DFT results

According to PBEsol+DMFT, CrMnIrSi (space group F-43m, #216) has a largest local d moment surviving at long times in the paramagnet of 3.267 μB and a largest instantaneous d-electron local moment of 3.491 μB.

At the PET-OMat-S (machine-learned potential) level, Cl substituting for S (4-fold site) in NaAsS2 (space group Cc) (1 in 16) shows a substitutional energy of -0.33 eV.

According to r²SCAN, RuRh4 (space group C2/m, #12) has an a-axis lattice constant of 4.644 Å, a cell parameter along the b axis of 2.682 Å, a c-axis length of 11.09 Å, a density ρ of 12.45 g/cm³, an average distance from each atom to its closest neighbor of 2.668 Å and a mean nearest-neighbour (NN) distance of ruthenium for a coordination number of 12 of 2.671 Å.

At the mBEEF level, neutral interstitial C (C_i) in Sr3LaFe4O12 (space group Im-3m, #229) (40-atom simulation cell) shows an average DOS within approximately ±0.4 eV of the Fermi level of 0.194 states/eV per atom, a spin polarization around the Fermi energy of -37.01 % and a maximum spin magnetic moment on a single atom of 3.942 μB.

According to TM, the (001) facet of Y2InN (space group Cmcm, #63) (7.2 Å thick film) has a calculated band gap of 0.00 eV.

According to SevenNet-0 (machine-learned potential), RuBiO4 (space group Cmcm, #63) has a Hill-averaged shear modulus GH of 30.72 GPa, a Young's modulus (Voigt–Reuss–Hill average) of 83.23 GPa, a Poisson's ratio (Voigt–Reuss–Hill average) of 0.354, an aggregate compressional wave velocity VP of 4.222 km s⁻¹, a transverse acoustic velocity vT in polycrystalline form of 2.004 km s⁻¹ and a Debye temperature from elastic constants of 281.7 K.

At the r²SCAN level, ZrCoZn (space group P21/m) shows an average DOS within approximately ±0.4 eV of the Fermi level of 0.579 states/eV per atom.

According to GGA-PBEsol, the (10-10) surface of LaPd2Ga (space group P63/mmc) (3.8 Å film) has a surface energy per unit area of 1.51 J/m².

At the GGA-PBEsol level, the (101) facet of RuCuAl4 (space group P4/mmm, #123) (6.7 Å thick film) (remark: doubtful: the k-mesh, or the interpolation on it, may be too coarse) shows an average DOS within approximately ±0.2 eV of the Fermi level of 0.507 states/eV per atom.

According to optB88-vdW, a film with its surfaces parallel to the (001) planes of BaAuGa2 (≈14-Å-thick layer with the outermost Ga substituted by In, indices in the ordered crystal's lattice basis) has an average DOS within approximately ±0.2 eV of the Fermi level of 0.645 states/eV per atom.

According to LDA+U, substitutional W on the Ni site (W_Ni) in γ-Ni2SiO4 (doped with 25% tungsten) (remark: doubtful: the moment doesn't fit the electron count, so bands are partly filled on this k-mesh) has a calculated widest DOS gap near the Fermi level EF of 1.348 eV and a calculated energy separation between the highest filled and lowest empty states of 0.000 eV.

At the GGA-PBEsol level, substitutional Si on the Ga site (Si_Ga) in ordered Ga0.25Al0.75Sb (space group Pm, #6) (substituted fraction x = 1/4) shows a substitutional energy of 1.28 eV.

According to GGA-PBEsol, the (001) facet of SrAg2Te2 (space group C2/c, #15) (6.8 Å thick film) has an IP of 4.68 eV.

According to r²SCAN, Ti6CoCu5 (space group C2/m, #12) has an average DOS within approximately ±0.4 eV of the Fermi level of 0.879 states/eV per atom, a spin polarization around the Fermi energy of 20.61 % and a maximum spin magnetic moment on a single atom of 1.514 μB.

According to HSE, the (100) facet of WRh3 (space group Pmmn, #59) (4.3 Å thick film) has an average DOS within approximately ±0.2 eV of the Fermi level of 0.768 states/eV per atom.

At the GGA-PBEsol level, the neutral Pt vacancy (V_Pt) in PtS (space group P42/mmc, #131) (+1.5% biaxial (001) strain, 32-atom supercell, Pt-rich conditions) shows an energy of formation of 2.28 eV.